Calculated properties

TlHgCl3 [Pnma] by HSE06 -> formation energy -0.89 eV per atom
CdI2-type GeI2 [P-3m1] by HSE06+D3 -> formation energy -0.32 eV per atom; vs measured: formation enthalpy -0.30403 eV/atom (298 K)